Computed values

Formula  Symmetry  System  Theory  Result
tetragonal intermetallic Fe$_{2}$Ni$_{9}$Pb  P4/mmm  -  PBEsol+DMFT  long-time d-shell moment in the paramagnet (maximum over sites) 2.560 μB; maximum instantaneous local moment of a d shell 2.774 μB
2H-vanadium(IV) telluride  P6$_{3}$/mmc  -  PBEsol+DMFT  long-time d-shell moment in the paramagnet (maximum over sites) 0.812 μB; maximum instantaneous local moment of a d shell 2.017 μB; quasiparticle mass renormalization 1.833
monoclinic intermetallic Ni$_{2}$Pd  P2/m  -  PBEsol+DMFT  long-time d-shell moment in the paramagnet (maximum over sites) 0.500 μB; maximum instantaneous local moment of a d shell 1.052 μB; quasiparticle mass renormalization 2.735
hexagonal intermetallic Zr$_{3}$Ti$_{3}$GaBi$_{2}$  P$\bar{6}$2m  +0.8% biaxial strain in the (0001) plane  PBEsol+DMFT  long-time d-shell moment in the paramagnet (maximum over sites) 0.107 μB; maximum instantaneous local moment of a d shell 1.651 μB; quasiparticle mass renormalization 1.099